First-principles data

- gas-phase addition W((CH3)3CN)2(N(CH3)2)2 + H2 → WH((CH3)3CNH)((CH3)3CN)(N(CH3)2)2: ωB97X-D3(BJ) d(H–H) of the cleaved bond in the product 3.20 Å, product Mayer bond order (MBO) for the broken H–H bond 0.00, length of the new tungsten–hydrogen bond in the reaction product 1.72 Å, W–H Mayer bond order in the product (new bond) 0.93, length of the new hydrogen–nitrogen bond in the reaction product 1.01 Å, H–N Mayer bond order in the product (new bond) 0.92